## AuScO2 (R-3m)
derived from r2SCAN, and from the RPA on the lowest face (on RPBE's orbitals, with r2SCAN's relaxation) results
Griffith fracture toughness (RPA): 0.475 MPa √m

## Ga2AlN3 (Imm2)
derived from r2SCAN, and from the RPA on the lowest face (on RPBE's orbitals, with r2SCAN's relaxation) results
Griffith fracture toughness (RPA): 1.124 MPa √m

## rock salt MgS
derived from r2SCAN, and from the RPA on the lowest face (on RPBE's orbitals, with r2SCAN's relaxation) results
Griffith fracture toughness (RPA): 0.4 MPa √m

## RbPrO2 (R-3m)
derived from r2SCAN, and from the RPA on the lowest face (on RPBE's orbitals, with r2SCAN's relaxation) results
Griffith fracture toughness (RPA): 0.376 MPa √m

## Mo3N2 (R-3m)
derived from r2SCAN, and from the RPA on the lowest face (on RPBE's orbitals, with r2SCAN's relaxation) results
Griffith fracture toughness (RPA): 1.536 MPa √m

## AlSiCN (Pmn2_1)
derived from r2SCAN, and from the RPA on the lowest face (on RPBE's orbitals, with r2SCAN's relaxation) results
Griffith fracture toughness (RPA): 1.362 MPa √m

## rhombohedral BiAlO3 (R3c)
derived from r2SCAN, and from the RPA on the lowest face (on RPBE's orbitals, with r2SCAN's relaxation) results
Griffith fracture toughness (RPA): 0.563 MPa √m